Relaxed structures from a DFT study of MeOH adsorbed on bare Ru(10-10)

They can include metastable forms and reference structures, such as a clean host or a free molecule. Learned potentials proposed many of the starting structures, and made any amorphous part.

A slab (CH4ORu64), relaxed in r2SCAN+rVV10 with the first 32 atoms held:
70
Lattice="10.788 0 0 -5.394 8.5036 0 0 0 25" pbc="T T F"
Ru 0 1.063 5
Ru 2.697 1.063 5
Ru 5.394 1.063 5
Ru 8.091 1.063 5
Ru -2.697 5.315 5
Ru 0 5.315 5
Ru 2.697 5.315 5
Ru 5.394 5.315 5
Ru -1.349 3.189 5.779
Ru 1.349 3.189 5.779
Ru 4.045 3.189 5.779
Ru 6.743 3.189 5.779
Ru -4.045 7.441 5.779
Ru -1.349 7.441 5.779
Ru 1.349 7.441 5.779
Ru 4.045 7.441 5.779
Ru 1.349 1.063 7.336
Ru 4.045 1.063 7.336
Ru 6.743 1.063 7.336
Ru 9.44 1.063 7.336
Ru -1.349 5.315 7.336
Ru 1.349 5.315 7.336
Ru 4.045 5.315 7.336
Ru 6.743 5.315 7.336
Ru 0 3.189 8.114
Ru 2.697 3.189 8.114
Ru 5.394 3.189 8.114
Ru 8.091 3.189 8.114
Ru -2.697 7.441 8.114
Ru 0 7.441 8.114
Ru 2.697 7.441 8.114
Ru 5.394 7.441 8.114
Ru 0 1.06 9.704
Ru 2.696 1.066 9.704
Ru 5.394 1.06 9.702
Ru 8.092 1.065 9.705
Ru -2.698 5.316 9.705
Ru -0.001 5.317 9.705
Ru 2.697 5.315 9.704
Ru 5.393 5.319 9.704
Ru -1.346 3.187 10.469
Ru 1.345 3.188 10.468
Ru 4.047 3.187 10.467
Ru 6.741 3.186 10.467
Ru -4.047 7.441 10.477
Ru -1.355 7.44 10.481
Ru 1.355 7.439 10.479
Ru 4.044 7.439 10.477
Ru 1.352 1.067 12.015
Ru 4.051 1.071 12.019
Ru 6.739 1.068 12.018
Ru 9.441 1.058 12.015
Ru -1.345 5.306 12.019
Ru 1.345 5.309 12.019
Ru 4.04 5.307 12.011
Ru 6.745 5.307 12.008
Ru 0.001 3.183 12.69
Ru 2.699 3.191 12.69
Ru 5.394 3.196 12.69
Ru 8.088 3.189 12.689
Ru -2.677 7.442 12.682
Ru 0.001 7.44 12.685
Ru 2.676 7.445 12.687
Ru 5.397 7.447 12.722
H 5.305 6.011 14.843
O 5.423 6.974 14.88
H -3.29 6.801 15.138
C -4.162 7.279 15.61
H -4.053 8.361 15.585
H -4.26 6.93 16.64

A slab (CH4ORu64), relaxed in r2SCAN+rVV10 with the first 32 atoms held:
70
Lattice="10.788 0 0 -5.394 8.5036 0 0 0 25" pbc="T T F"
Ru 0 1.063 5
Ru 2.697 1.063 5
Ru 5.394 1.063 5
Ru 8.091 1.063 5
Ru -2.697 5.315 5
Ru 0 5.315 5
Ru 2.697 5.315 5
Ru 5.394 5.315 5
Ru -1.349 3.189 5.779
Ru 1.349 3.189 5.779
Ru 4.045 3.189 5.779
Ru 6.743 3.189 5.779
Ru -4.045 7.441 5.779
Ru -1.349 7.441 5.779
Ru 1.349 7.441 5.779
Ru 4.045 7.441 5.779
Ru 1.349 1.063 7.336
Ru 4.045 1.063 7.336
Ru 6.743 1.063 7.336
Ru 9.44 1.063 7.336
Ru -1.349 5.315 7.336
Ru 1.349 5.315 7.336
Ru 4.045 5.315 7.336
Ru 6.743 5.315 7.336
Ru 0 3.189 8.114
Ru 2.697 3.189 8.114
Ru 5.394 3.189 8.114
Ru 8.091 3.189 8.114
Ru -2.697 7.441 8.114
Ru 0 7.441 8.114
Ru 2.697 7.441 8.114
Ru 5.394 7.441 8.114
Ru -0.001 1.065 9.705
Ru 2.697 1.06 9.703
Ru 5.395 1.065 9.705
Ru 8.091 1.06 9.704
Ru -2.698 5.317 9.705
Ru 0 5.315 9.704
Ru 2.696 5.319 9.703
Ru 5.393 5.316 9.705
Ru -1.352 3.188 10.468
Ru 1.35 3.187 10.467
Ru 4.044 3.186 10.467
Ru 6.745 3.187 10.469
Ru -4.052 7.44 10.482
Ru -1.342 7.439 10.479
Ru 1.347 7.439 10.477
Ru 4.044 7.441 10.477
Ru 1.354 1.071 12.019
Ru 4.043 1.068 12.018
Ru 6.744 1.058 12.015
Ru 9.443 1.067 12.015
Ru -1.352 5.309 12.019
Ru 1.344 5.308 12.011
Ru 4.048 5.306 12.007
Ru 6.747 5.306 12.019
Ru 0.002 3.191 12.69
Ru 2.697 3.196 12.69
Ru 5.391 3.19 12.689
Ru 8.091 3.183 12.69
Ru -2.695 7.44 12.686
Ru -0.021 7.444 12.687
Ru 2.7 7.447 12.722
Ru 5.415 7.442 12.683
H 2.656 6.006 14.837
O 2.751 6.972 14.882
H 4.832 6.842 15.108
C 3.958 7.3 15.596
H 4.045 8.383 15.573
H 3.884 6.943 16.625

A slab (CH4ORu64), relaxed in r2SCAN+rVV10 with the first 32 atoms held:
70
Lattice="10.788 0 0 -5.394 8.5036 0 0 0 25" pbc="T T F"
Ru 0 1.063 5
Ru 2.697 1.063 5
Ru 5.394 1.063 5
Ru 8.091 1.063 5
Ru -2.697 5.315 5
Ru 0 5.315 5
Ru 2.697 5.315 5
Ru 5.394 5.315 5
Ru -1.349 3.189 5.779
Ru 1.349 3.189 5.779
Ru 4.045 3.189 5.779
Ru 6.743 3.189 5.779
Ru -4.045 7.441 5.779
Ru -1.349 7.441 5.779
Ru 1.349 7.441 5.779
Ru 4.045 7.441 5.779
Ru 1.349 1.063 7.336
Ru 4.045 1.063 7.336
Ru 6.743 1.063 7.336
Ru 9.44 1.063 7.336
Ru -1.349 5.315 7.336
Ru 1.349 5.315 7.336
Ru 4.045 5.315 7.336
Ru 6.743 5.315 7.336
Ru 0 3.189 8.114
Ru 2.697 3.189 8.114
Ru 5.394 3.189 8.114
Ru 8.091 3.189 8.114
Ru -2.697 7.441 8.114
Ru 0 7.441 8.114
Ru 2.697 7.441 8.114
Ru 5.394 7.441 8.114
Ru 0 1.063 9.705
Ru 2.695 1.062 9.704
Ru 5.396 1.062 9.704
Ru 8.091 1.064 9.705
Ru -2.699 5.317 9.706
Ru 0.002 5.317 9.705
Ru 2.696 5.315 9.702
Ru 5.396 5.315 9.702
Ru -1.348 3.191 10.47
Ru 1.347 3.188 10.467
Ru 4.045 3.185 10.469
Ru 6.744 3.188 10.467
Ru -4.048 7.44 10.488
Ru -1.348 7.441 10.479
Ru 1.351 7.44 10.488
Ru 4.046 7.44 10.474
Ru 1.351 1.071 12.018
Ru 4.046 1.066 12.02
Ru 6.741 1.071 12.018
Ru 9.44 1.075 12.011
Ru -1.348 5.313 12.018
Ru 1.346 5.307 12.018
Ru 4.046 5.299 12.001
Ru 6.745 5.307 12.018
Ru -0.001 3.19 12.69
Ru 2.702 3.189 12.692
Ru 5.389 3.189 12.692
Ru 8.092 3.19 12.69
Ru -2.686 7.441 12.69
Ru -0.011 7.441 12.69
Ru 2.693 7.441 12.685
Ru 5.398 7.441 12.685
H 3.13 7.342 14.738
H 4.976 7.345 14.736
H 4.056 5.16 14.771
C 4.054 7.011 15.297
O 4.056 5.668 15.604
H 4.055 7.59 16.223

A slab (CH4ORu64), relaxed in rev-vdW-DF2 with the first 32 atoms held:
70
Lattice="10.8452 0 0 -5.4226 8.5487 0 0 0 25.1325" pbc="T T F"
Ru 0 1.069 5.027
Ru 2.711 1.069 5.027
Ru 5.423 1.069 5.027
Ru 8.134 1.069 5.027
Ru -2.711 5.343 5.027
Ru 0 5.343 5.027
Ru 2.711 5.343 5.027
Ru 5.423 5.343 5.027
Ru -1.356 3.206 5.81
Ru 1.356 3.206 5.81
Ru 4.066 3.206 5.81
Ru 6.779 3.206 5.81
Ru -4.066 7.48 5.81
Ru -1.356 7.48 5.81
Ru 1.356 7.48 5.81
Ru 4.066 7.48 5.81
Ru 1.356 1.069 7.375
Ru 4.066 1.069 7.375
Ru 6.779 1.069 7.375
Ru 9.49 1.069 7.375
Ru -1.356 5.343 7.375
Ru 1.356 5.343 7.375
Ru 4.066 5.343 7.375
Ru 6.779 5.343 7.375
Ru 0 3.206 8.157
Ru 2.711 3.206 8.157
Ru 5.423 3.206 8.157
Ru 8.134 3.206 8.157
Ru -2.711 7.48 8.157
Ru 0 7.48 8.157
Ru 2.711 7.48 8.157
Ru 5.423 7.48 8.157
Ru 2.712 1.066 9.749
Ru 0 5.344 9.75
Ru -0.001 1.071 9.751
Ru 5.424 1.071 9.752
Ru 8.134 1.067 9.75
Ru -2.712 5.345 9.751
Ru 2.711 5.347 9.75
Ru 5.422 5.344 9.751
Ru -1.359 3.205 10.519
Ru 1.357 3.204 10.517
Ru 4.066 3.204 10.518
Ru 6.781 3.204 10.52
Ru -4.074 7.479 10.528
Ru -1.348 7.479 10.528
Ru 1.355 7.479 10.529
Ru 4.065 7.48 10.529
Ru 1.361 1.076 12.077
Ru 4.064 1.074 12.077
Ru 6.779 1.064 12.075
Ru 9.493 1.071 12.075
Ru -1.359 5.337 12.078
Ru 1.35 5.335 12.069
Ru 4.071 5.336 12.068
Ru 6.782 5.335 12.078
Ru -2.712 7.48 12.75
Ru 5.446 7.483 12.746
Ru 0.002 3.208 12.756
Ru 2.711 3.213 12.756
Ru 5.421 3.207 12.755
Ru 8.134 3.2 12.756
Ru -0.022 7.484 12.752
Ru 2.714 7.484 12.788
H 2.653 5.985 14.878
O 2.697 6.964 14.949
H 4.773 6.945 15.33
C 3.835 7.342 15.762
H 3.861 8.437 15.765
H 3.698 6.958 16.783

A slab (CH4ORu64), relaxed in vdW-DF2 with the first 32 atoms held:
70
Lattice="11.1785 0 0 -5.5893 8.8114 0 0 0 25.905" pbc="T T F"
Ru 0 1.101 5.181
Ru 2.795 1.101 5.181
Ru 5.589 1.101 5.181
Ru 8.384 1.101 5.181
Ru -2.795 5.507 5.181
Ru 0 5.507 5.181
Ru 2.795 5.507 5.181
Ru 5.589 5.507 5.181
Ru -1.398 3.304 5.988
Ru 1.398 3.304 5.988
Ru 4.191 3.304 5.988
Ru 6.987 3.304 5.988
Ru -4.191 7.71 5.988
Ru -1.398 7.71 5.988
Ru 1.398 7.71 5.988
Ru 4.191 7.71 5.988
Ru 1.398 1.101 7.602
Ru 4.191 1.101 7.602
Ru 6.987 1.101 7.602
Ru 9.782 1.101 7.602
Ru -1.398 5.507 7.602
Ru 1.398 5.507 7.602
Ru 4.191 5.507 7.602
Ru 6.987 5.507 7.602
Ru 0 3.304 8.408
Ru 2.795 3.304 8.408
Ru 5.589 3.304 8.408
Ru 8.384 3.304 8.408
Ru -2.795 7.71 8.408
Ru 0 7.71 8.408
Ru 2.795 7.71 8.408
Ru 5.589 7.71 8.408
Ru 2.795 1.098 10.049
Ru -0.002 1.103 10.052
Ru 5.591 1.103 10.053
Ru 8.384 1.099 10.053
Ru -2.795 5.51 10.05
Ru 0.001 5.507 10.052
Ru 2.794 5.511 10.053
Ru 5.587 5.508 10.051
Ru -1.4 3.305 10.839
Ru 1.399 3.303 10.838
Ru 4.191 3.303 10.839
Ru 6.989 3.304 10.84
Ru -4.201 7.71 10.847
Ru -1.387 7.71 10.85
Ru 1.4 7.71 10.856
Ru 4.187 7.71 10.857
Ru 1.401 1.109 12.458
Ru 4.187 1.108 12.458
Ru 6.985 1.106 12.455
Ru 9.785 1.108 12.456
Ru -1.401 5.501 12.458
Ru 1.391 5.496 12.452
Ru 4.197 5.499 12.454
Ru 6.99 5.5 12.458
Ru 0.001 3.306 13.147
Ru 2.795 3.309 13.148
Ru 5.589 3.304 13.147
Ru 8.384 3.3 13.147
Ru -2.799 7.709 13.138
Ru -0.025 7.713 13.137
Ru 5.616 7.713 13.134
Ru 2.795 7.708 13.171
O 2.678 7.43 15.479
H 2.796 6.473 15.612
H 8.992 0.405 16.19
H 4.623 7.915 16.167
C 3.582 8.163 16.384
H 3.33 7.915 17.416

A slab (CH4ORu64), relaxed in RPBE with the first 32 atoms held:
70
Lattice="10.939 0 0 -5.4695 8.6226 0 0 0 25.35" pbc="T T F"
Ru 0 1.078 5.07
Ru 2.735 1.078 5.07
Ru 5.47 1.078 5.07
Ru 8.204 1.078 5.07
Ru -2.735 5.389 5.07
Ru 0 5.389 5.07
Ru 2.735 5.389 5.07
Ru 5.47 5.389 5.07
Ru -1.368 3.234 5.86
Ru 1.368 3.234 5.86
Ru 4.102 3.234 5.86
Ru 6.837 3.234 5.86
Ru -4.102 7.545 5.86
Ru -1.368 7.545 5.86
Ru 1.368 7.545 5.86
Ru 4.102 7.545 5.86
Ru 1.368 1.078 7.439
Ru 4.102 1.078 7.439
Ru 6.837 1.078 7.439
Ru 9.572 1.078 7.439
Ru -1.368 5.389 7.439
Ru 1.368 5.389 7.439
Ru 4.102 5.389 7.439
Ru 6.837 5.389 7.439
Ru 0 3.234 8.228
Ru 2.735 3.234 8.228
Ru 5.47 3.234 8.228
Ru 8.204 3.234 8.228
Ru -2.735 7.545 8.228
Ru 0 7.545 8.228
Ru 2.735 7.545 8.228
Ru 5.47 7.545 8.228
Ru -0.002 1.079 9.837
Ru 2.735 1.075 9.834
Ru 5.471 1.079 9.838
Ru 8.204 1.075 9.837
Ru -2.735 5.391 9.836
Ru 0.001 5.39 9.836
Ru 2.734 5.393 9.837
Ru 5.468 5.39 9.837
Ru -1.37 3.233 10.611
Ru 1.368 3.232 10.61
Ru 4.101 3.232 10.611
Ru 6.839 3.233 10.612
Ru -4.108 7.544 10.618
Ru -1.36 7.544 10.621
Ru 1.369 7.544 10.626
Ru 4.099 7.544 10.627
Ru 1.371 1.083 12.182
Ru 4.098 1.083 12.182
Ru 6.837 1.077 12.18
Ru 9.574 1.079 12.181
Ru -1.371 5.384 12.182
Ru 1.362 5.381 12.174
Ru 4.105 5.384 12.178
Ru 6.839 5.384 12.183
Ru 0.001 3.235 12.86
Ru 2.734 3.237 12.86
Ru 5.468 3.234 12.859
Ru 8.204 3.229 12.86
Ru -2.739 7.544 12.854
Ru -0.022 7.549 12.854
Ru 2.737 7.544 12.9
Ru 5.493 7.549 12.853
H 2.544 6.127 15.139
O 2.542 7.101 15.184
H 4.517 7.15 15.948
H 8.987 0.003 16.155
C 3.511 7.531 16.181
H 3.193 7.182 17.175
